| formula | system | functional | remark | result |
|---|---|---|---|---|
| amorphous GaZnO_x (Ga/Zn = 1/5) | O vacancy holding one H (charge +1) | r²SCAN | not checked against measurements; a learned potential made the glass; with the core hole its sign may differ; some sites include a lasting rearrangement of the glass | scatter (1σ) of the initial-state O 1s binding-energy shift (among 22 sites, each averaged over the O within 4 Å of the defect, relative to the same atoms without it) 0.13 eV |
| amorphous In-Ga oxide (In:Ga = 3:1) | interstitial H (charge +1) | r²SCAN | not checked against measurements; a learned potential made the glass; with the core hole its sign may differ; some sites aren't minima in HSE06; some sites include a lasting rearrangement of the glass | scatter (1σ) of the initial-state O 1s binding-energy shift (among 33 sites, each averaged over the O other than a hydroxyl's within 4 Å of the defect, relative to the same atoms without it) 0.07 eV |
| non-crystalline InGaZnO4 | interstitial H (charge +1) | r²SCAN | not checked against measurements; a learned potential made the glass; with the core hole its sign may differ; some sites aren't minima in HSE06; some sites include a lasting rearrangement of the glass | scatter (1σ) of the initial-state O 1s binding-energy shift (among 66 sites, each averaged over the O other than a hydroxyl's within 4 Å of the defect, relative to the same atoms without it) 0.10 eV |
| amorphous In-Ga-Zn oxide (In:Ga:Zn = 2:2:1) | interstitial H (charge -1) | r²SCAN | not checked against measurements; a learned potential made the glass; with the core hole its sign may differ; some sites aren't minima in HSE06; some sites include a lasting rearrangement of the glass; most sites probably have a lower form | scatter (1σ) of the initial-state O 1s binding-energy shift (among 32 sites, each averaged over the O within 4 Å of the defect, relative to the same atoms without it) 0.09 eV |